DFT-r2SCAN gives O_i in Hf8Ni9Sn8 [P-4m2] a binding energy E_b of one inserted O atom of 2.29 eV, a ΔV on adding one O atom of 9.3 Å^3 and a difference in total cell magnetic moment (with minus without one interstitial O atom) of 0.00 μ_B.
DFT-r2SCAN predicts that O_i in TiNiGe half-Heusler has a binding energy E_b of one inserted O atom of 1.42 eV, a ΔV on adding one O atom of 9.5 Å^3 and a difference in total cell magnetic moment (with minus without one interstitial O atom) of 0.00 μ_B.
DFT-r2SCAN predicts that interstitial O in Cs6Zn2O5 [Cm] has a binding energy E_b of one inserted O atom of 0.42 eV, a ΔV on adding one O atom of 6.9 Å^3 and a difference in total cell magnetic moment (with minus without one interstitial O atom) of 0.00 μ_B.
DFT-r2SCAN gives interstitial O in Rb2ZrO3 [Cmcm] a binding energy E_b of one inserted O atom of 0.11 eV, a ΔV on adding one O atom of 8.5 Å^3 and a difference in total cell magnetic moment (with minus without one interstitial O atom) of 0.00 μ_B.
DFT-r2SCAN predicts that O_i in ZrPtAu [Cmcm] has a binding energy E_b of one inserted O atom of 1.02 eV, a ΔV on adding one O atom of 12.2 Å^3 and a difference in total cell magnetic moment (with minus without one interstitial O atom) of 0.00 μ_B.
DFT-r2SCAN gives O_i in CaFe2O4-type BaGd2O4 a binding energy E_b of one inserted O atom of -0.19 eV, a ΔV on adding one O atom of 8.3 Å^3 and a difference in total cell magnetic moment (with minus without one interstitial O atom) of 0.00 μ_B.
DFT-r2SCAN gives O_i in tetragonal Ba2YCu3O6 a binding energy E_b of one inserted O atom of 1.12 eV, a ΔV on adding one O atom of 0.2 Å^3, a difference in total cell magnetic moment (with minus without one interstitial O atom) of 0.00 μ_B and a magnitude of ΔV on incorporation of one O atom of 0.2 Å^3.
DFT-r2SCAN predicts that O_i in palmierite-type Ba3V2O8 has a binding energy E_b of one inserted O atom of -0.90 eV, a ΔV on adding one O atom of 2.8 Å^3 and a difference in total cell magnetic moment (with minus without one interstitial O atom) of 0.00 μ_B.
DFT-r2SCAN predicts that O_i in Hf5Ge3Si [P63/mcm] has a binding energy E_b of one inserted O atom of 2.21 eV, a ΔV on adding one O atom of 11.7 Å^3 and a difference in total cell magnetic moment (with minus without one interstitial O atom) of 0.00 μ_B.
DFT-r2SCAN predicts that interstitial O in Rb2ZnO2 [Ibam] has a binding energy E_b of one inserted O atom of 0.32 eV, a ΔV on adding one O atom of 15.4 Å^3 and a difference in total cell magnetic moment (with minus without one interstitial O atom) of 0.00 μ_B.
DFT-r2SCAN predicts that O_i in Ba2YPaO6 [P21/c] has a binding energy E_b of one inserted O atom of -0.35 eV, a ΔV on adding one O atom of 7.6 Å^3 and a difference in total cell magnetic moment (with minus without one interstitial O atom) of 0.00 μ_B.
DFT-r2SCAN predicts that O_i in KLi3SiO4 [P1] has a binding energy E_b of one inserted O atom of -0.46 eV, a ΔV on adding one O atom of 24.4 Å^3 and a difference in total cell magnetic moment (with minus without one interstitial O atom) of 0.00 μ_B.
DFT-r2SCAN predicts that O_i in Ba3Gd2Lu2O9 [R3] has a binding energy E_b of one inserted O atom of -0.01 eV, a ΔV on adding one O atom of 6.2 Å^3 and a difference in total cell magnetic moment (with minus without one interstitial O atom) of 0.00 μ_B.
DFT-r2SCAN gives O_i in Cs3Rb4GdO5 [P1] a binding energy E_b of one inserted O atom of 1.13 eV, a ΔV on adding one O atom of 8.4 Å^3 and a difference in total cell magnetic moment (with minus without one interstitial O atom) of 0.00 μ_B.
DFT-PBE predicts that O_i in Ba3ZrO5 [P4/mmm] has a binding energy E_b of one inserted O atom of 0.40 eV, a ΔV on adding one O atom of 9.6 Å^3 and a difference in total cell magnetic moment (with minus without one interstitial O atom) of 0.00 μ_B.
DFT-r2SCAN gives interstitial O in TiCuSn [P63mc] a binding energy E_b of one inserted O atom of 1.91 eV and a ΔV on adding one O atom of 12.6 Å^3.
DFT-r2SCAN predicts that O_i in Na9Li19Si7O28 [P1] has a binding energy E_b of one inserted O atom of 0.09 eV and a ΔV on adding one O atom of 11.9 Å^3.
DFT-r2SCAN gives O_i in Cs3GdO3 [P-1] a binding energy E_b of one inserted O atom of 0.82 eV, a ΔV on adding one O atom of 7.6 Å^3 and a difference in total cell magnetic moment (with minus without one interstitial O atom) of 0.00 μ_B.
DFT-r2SCAN predicts that O_i in Rb4CdO3 [C2/c] has a binding energy E_b of one inserted O atom of 0.69 eV, a ΔV on adding one O atom of 9.9 Å^3 and a difference in total cell magnetic moment (with minus without one interstitial O atom) of 0.00 μ_B.
DFT (LDA) gives O_i in Rb6K2Nb2O9 [P-1] a binding energy E_b of one inserted O atom of 1.27 eV, a ΔV on adding one O atom of 19.2 Å^3 and a difference in total cell magnetic moment (with minus without one interstitial O atom) of 0.00 μ_B.
DFT-r2SCAN gives O_i in Rb7GdO5 [P1] a binding energy E_b of one inserted O atom of 1.05 eV, a ΔV on adding one O atom of 8.8 Å^3 and a difference in total cell magnetic moment (with minus without one interstitial O atom) of 0.00 μ_B.
DFT-r2SCAN gives O_i in Cs8Nb2O9 [P-1] a binding energy E_b of one inserted O atom of 1.18 eV, a ΔV on adding one O atom of 25.3 Å^3 and a difference in total cell magnetic moment (with minus without one interstitial O atom) of 0.00 μ_B.
DFT-r2SCAN predicts that interstitial O in 2H-CuScO2 [P63/mmc] has a binding energy E_b of one inserted O atom of 0.61 eV, a ΔV on adding one O atom of 0.6 Å^3, a difference in total cell magnetic moment (with minus without one interstitial O atom) of 2 μ_B and a magnitude of ΔV on incorporation of one O atom of 0.6 Å^3.
DFT-r2SCAN gives interstitial O in Cs2ZrO3 [Cmcm] a binding energy E_b of one inserted O atom of 0.15 eV, a ΔV on adding one O atom of 9.1 Å^3 and a difference in total cell magnetic moment (with minus without one interstitial O atom) of 0.00 μ_B.